Simulation summary

crystal	space group	theory	remark	energy of formation [eV/atom]	experiment
orthorhombic calcium fluoride (CaF₂)	#26	GGA-PBE	-	-3.7	CaF2 (Fm-3m): formation enthalpy -290.3 kcal/mol
rhombohedral Ta₄NbC₅	#166	PET-MAD-S 1.6 (machine-learned potential)	-	-0.7	-
orthorhombic Cd₂SeTe	#26	GGA-PBE	-	-0.5	-
hexagonal WMoS₂Te₂	#187	PET-OMAD-S+D3(BJ) (machine-learned potential)	-	-0.5	-
tetragonal Pb₃ZrTi₂O₉	#99	SevenNet-l3i5 (machine-learned potential)	-	-2.3	-
tetragonal LuHf₂TaO₈	#82	r²SCAN	-	-3.7	-
monoclinic SnGe₃Si₂N₈	#6	MACE-MPA-0 (machine-learned potential)	-	-0.4	-
monoclinic Ta₃SbSe₁₀	#6	GGA-PBE	-	-0.4	-
NbWMo2Ge8	Pmmm	r²SCAN	doubtful: it includes the strain energy of another functional's geometry	-0.1	-
tetragonal ZrCrN₂	#123	PET-OMat-S (machine-learned potential)	-	-1.1	-
orthorhombic bismuth phosphate (BiPO₄)	#65	GGA-PBEsol	-	-1.4	BiPO4 (monoclinic, P21/c): formation enthalpy -1173 kJ/mol
LiNaTa2O6	R3	r²SCAN	doubtful: it includes the strain energy of another functional's geometry	-2.9	-
orthorhombic Zn₂NiH₄	#65	PET-OMat-S (machine-learned potential)	-	0.1	-
rhombohedral Y₃AlO₆	#146	rSCAN	doubtful: it includes the strain energy of another functional's geometry	-3.7	-
orthorhombic EuAuSiGe₂	#65	PBE+U	-	-0.3	-
rhombohedral silver antimony sulfide (AgSbS₂)	#160	PET-OMat-S (machine-learned potential)	-	-0.1	AgSbS2 (phase not stated): formation enthalpy -103 kJ/mol (298 K, EMF)